* Ru at the Σ3 symmetric tilt boundary with (111) boundary plane and [1$\bar{1}$0] tilt axis in fcc Ir, area per solute atom of 0.77 nm²: r2SCAN (remark: this method missed its lab check) segregation energy from a substitutional site in bulk Ir (negative if bound) (most stable site) -0.04 eV
* P at the coincidence interface of Ir(111) with TiN(001), substituting on the most open Ir site, one solute atom per 1.02 nm², matched at 16:11 surface cells, rotated by 4.3°, TiN strained by 3.6% and 0.3%: r2SCAN (remark: not checked against measurements; an idealized interface, with no sites tried inside the TiN) segregation energy from a substitutional site in bulk Ir (negative if bound) -0.86 eV
* Ti at the coherent Ir(111)/Ru(0001) interface, solute coverage 1 atom per 0.77 nm², 1:1 coincidence cell, 0° rotation, Ru strained 0.5% and 0.5%: PBEsol (remark: not checked against measurements; an idealized interface, with no sites tried inside the Ru) segregation energy from a substitutional site in bulk Ir (negative if bound) (most stable site) 0.14 eV
* Ni at the coincidence interface of Ir(111) with Si-terminated 3C-SiC(111), one solute atom per 0.77 nm², matched at 4:3 surface cells, rotated by 30°, SiC strained by 1.9% and 1.9%: r2SCAN (remark: not checked against measurements; an idealized interface, with no sites tried inside the SiC) segregation energy from a substitutional site in bulk Ir (negative if bound) (most stable site) -0.31 eV